First-principles data

According to HSE06 on r2SCAN geometries, an O atom (bonded to 1 In, 1 Ga and 2 Zn; 3.24 Å from the defect) at interstitial H (charge +1; as a hydroxyl; nearest metals Zn at 2.5 Å, Ga at 2.7 Å, In at 2.8 Å, Zn at 2.9 Å and Zn at 3.0 Å) in a-InGaZnO4 (low density, 5.53 g/cc) (remark: such values missed their lab check; a learned potential made the glass) has a quadrupole coupling C_Q of ¹⁷O of 3.13 MHz.